Relaxed structures from a DFT study of F on O's site next to Hf on Al's site in Al2O3 (R-3c)

They can include metastable forms, forms that only their symmetry keeps from distorting, and reference structures, such as a clean host or a free molecule. Many lattices were held, and may come from another functional. Learned potentials proposed many of the starting structures, and made any amorphous part.

A supercell with the defect (75 Al, 1 F, 1 Hf and 113 O atoms, charge -1, net moment 1 μB), relaxed in HSE06:
190
Lattice="4.7596 10.9917 -4.3321 7.1393 -9.6178 -4.3321 -11.8989 -1.374 -4.3321" pbc="T T T"
O 0.828 1.411 -11.79
Al -0.033 -0.006 -11.037
Al 0.007 -2.745 -10.591
Al 2.394 1.344 -10.565
Al -2.397 1.381 -10.578
O -3.149 -5.26 -9.809
O -3.106 -2.811 -9.758
O -0.913 -4.105 -9.749
O 1.66 -2.855 -9.748
O -0.728 -1.265 -9.74
O 4.038 -1.283 -9.727
O -3.31 0.008 -9.741
O 1.448 -0.009 -9.714
O 6.214 -0.012 -9.749
O 4.04 1.227 -9.702
O -0.76 1.257 -9.712
O -3.122 2.867 -9.74
O 1.653 2.856 -9.732
O -0.95 4.125 -9.716
O -3.122 5.393 -9.741
F -2.572 -7.278 -8.948
Al -4.764 -5.472 -8.888
Al 0.031 -5.478 -8.92
Al -2.378 -1.362 -8.902
Al 2.385 -1.379 -8.897
Al 7.134 -1.376 -8.907
Al -0.002 2.746 -8.901
Al 4.75 2.744 -8.907
Al -4.758 2.752 -8.905
Al -2.394 6.878 -8.901
Al -4.888 -8.23 -8.406
Al -2.381 -4.11 -8.444
Al 2.401 -4.124 -8.421
Al -4.746 0.007 -8.428
Al 0.005 -0.001 -8.408
Al 4.759 -0.006 -8.416
Al 9.507 -0.006 -8.425
Al -2.374 4.123 -8.411
Al 2.38 4.12 -8.442
Al -4.764 8.246 -8.406
O -6.482 -8.354 -7.559
O 0.755 -6.745 -7.579
O -6.255 -5.465 -7.56
O -1.446 -5.479 -7.582
O 3.319 -5.499 -7.575
O -4.033 -4.219 -7.585
O 0.743 -4.231 -7.587
O 5.499 -4.227 -7.577
O -6.415 -2.626 -7.578
O -1.651 -2.636 -7.585
O 3.113 -2.64 -7.573
O 7.862 -2.613 -7.601
O -3.834 -1.37 -7.58
O 0.922 -1.383 -7.576
O 5.677 -1.374 -7.574
O 10.441 -1.368 -7.587
O -6.386 -0.109 -7.607
O -1.646 -0.118 -7.576
O 3.109 -0.122 -7.572
O 7.858 -0.109 -7.584
O -4.008 1.489 -7.583
O 0.73 1.484 -7.572
O 5.486 1.484 -7.575
O 10.216 1.474 -7.557
O -1.454 2.748 -7.568
O 3.301 2.747 -7.578
O 8.033 2.743 -7.582
O -6.17 2.76 -7.615
O -4.014 4.019 -7.571
O 0.73 4.01 -7.581
O 5.485 4.009 -7.581
O -6.405 5.611 -7.579
O -1.65 5.611 -7.577
O 3.105 5.607 -7.584
O -3.837 6.863 -7.58
O 0.916 6.866 -7.588
O -6.425 8.138 -7.577
O -1.654 8.129 -7.581
O -4.151 -6.734 -7.479
O -4.048 9.672 -7.523
O -1.503 -8.419 -7.409
Al -2.394 -6.882 -6.785
Al -7.082 1.399 -6.766
Al 2.393 -6.87 -6.731
Al -7.162 -6.849 -6.723
Al 0.001 -2.756 -6.746
Al 4.763 -2.751 -6.73
Al -4.756 -2.745 -6.742
Al 9.509 -2.718 -6.749
Al -2.368 1.368 -6.728
Al 2.384 1.369 -6.736
Al 7.128 1.37 -6.737
Al -4.751 5.498 -6.733
Al 0.003 5.494 -6.74
Al 4.755 5.494 -6.745
Al -2.391 9.61 -6.734
Al 2.363 -9.627 -6.262
Al -0.005 -5.503 -6.262
Al 4.775 -5.507 -6.255
Al -7.121 -1.367 -6.266
Al -2.377 -1.38 -6.261
Al 2.381 -1.379 -6.256
Al 7.138 -1.369 -6.258
Al 0.003 2.747 -6.254
Al 4.759 2.749 -6.26
Al -9.481 2.799 -6.298
Al -4.722 2.76 -6.252
Al -2.374 6.867 -6.252
Al 2.381 6.865 -6.267
Al 7.129 6.87 -6.258
Al -4.779 -5.497 -6.234
O -7.729 0.173 -5.469
O -7.688 2.689 -5.514
O 3.99 -9.762 -5.408
O 6.275 -8.21 -5.421
O 1.64 -8.136 -5.418
O -0.919 -6.855 -5.396
O 3.816 -6.867 -5.406
O -3.112 -5.604 -5.414
O 1.646 -5.605 -5.414
O 6.384 -5.575 -5.374
O -5.499 -4.005 -5.41
O -0.729 -4.012 -5.42
O 4.025 -4.009 -5.417
O -3.301 -2.753 -5.421
O 1.457 -2.756 -5.422
O -8.075 -2.728 -5.411
O 6.205 -2.731 -5.408
O -5.474 -1.491 -5.421
O -0.729 -1.497 -5.429
O 4.024 -1.48 -5.404
O -3.089 0.106 -5.416
O 1.658 0.103 -5.424
O 6.411 0.113 -5.42
O -5.591 1.381 -5.408
O -0.917 1.366 -5.419
O 3.838 1.37 -5.422
O -3.081 2.64 -5.402
O 1.653 2.634 -5.418
O 6.412 2.64 -5.419
O -0.719 4.236 -5.416
O 4.037 4.246 -5.432
O -5.449 4.253 -5.414
O -3.283 5.498 -5.404
O 1.463 5.5 -5.429
O 6.218 5.499 -5.42
O -0.726 6.756 -5.418
O 4.033 6.762 -5.421
O 1.641 8.341 -5.422
O 6.407 8.335 -5.408
O 3.806 9.593 -5.422
Hf -9.705 0.236 -4.741
Al 4.691 -8.276 -4.568
Al -2.384 -4.129 -4.579
Al 2.377 -4.123 -4.577
Al -4.725 -0.009 -4.577
Al 0.006 -0.018 -4.592
Al 4.763 0.011 -4.576
Al -2.355 4.121 -4.557
Al 2.386 4.128 -4.59
Al 4.755 8.246 -4.576
Al 2.364 -6.863 -4.091
Al -4.766 -2.755 -4.096
Al -0.01 -2.763 -4.104
Al 4.746 -2.738 -4.088
Al -7.061 1.383 -4.095
Al -2.355 1.385 -4.071
Al 2.374 1.388 -4.085
Al 0.007 5.503 -4.092
Al 4.772 5.504 -4.1
O 0.914 -4.127 -3.255
O -1.66 -2.871 -3.258
O -4.033 -1.277 -3.258
O 0.71 -1.293 -3.272
O -1.483 -0.035 -3.265
O 0.698 1.211 -3.298
O 3.171 2.889 -3.317
O 0.945 4.15 -3.27
O 3.121 5.414 -3.264
O 3.094 -5.377 -3.246
O 3.094 -2.854 -3.25
O -6.192 -0.016 -3.25
O 3.294 0.016 -3.231
O -4.011 1.257 -3.233
O -1.615 2.864 -3.227
Al -2.404 -1.398 -2.409
Al 2.351 -1.382 -2.413
Al 0.103 2.719 -2.332
Al -0.08 -0.021 -1.958
O 1.56 -0.203 -1.123
